r²SCAN on r²SCAN+rVV10 geometries predicts that one He atom in amorphous SiOCN containing 11 atomic percent hydrogen (modeled as Si40O40N18C10H14) (one cell's bottleneck, ring composition 9 Si, 6 N, 3 O, center 1.66 Å from the nearest unperturbed host atom, shortest guest–host distance 1.85 Å (He–H)) (remark: not checked against measurements; the glass is a bond-switching model) has an E_TS − E_gas for permeation (TS: highest point of the easiest path through the glass, gas: free-gas reference state) of 0.26 eV and a migration barrier from the lowest-energy site to the highest saddle point on the most favorable path through the glass of 0.26 eV.

RPBE on r²SCAN geometries gives Rh_Ta in a-Ta4N5 (mean value over the sites sampled) (remark: not checked against measurements; a learned potential made the glass; some hops differ from the host atom's; sites were chosen for an easy hop of the host's atom) a dopant–vacancy pair binding energy, adjacent Ta vacancy, positive if attractive of -0.65 eV and a vacancy-hop activation energy relative to Ta self-diffusion (migration barrier difference minus binding energy) of 0.21 eV.